compound, system, method, remark, ⁷¹Ga quadrupolar coupling constant C_Q [MHz]
low-density a-InGaZnO4 (ρ = 4.75 g/cm³), "Ga atom (bonded to 4 O; 3.64 Å from the defect) at an O vacancy holding two H (charge +2; as one H on metal and a hydroxyl; the missing O was bonded to 2 In and 1 Zn; nearest metals In at 2.0 Å, Zn at 2.5 Å, Zn at 2.8 Å, Zn at 3.7 Å and Ga at 4.0 Å)", HSE06 on r2SCAN geometries, such values missed their lab check; a learned potential made the glass; includes a lasting rearrangement of the glass, -12.3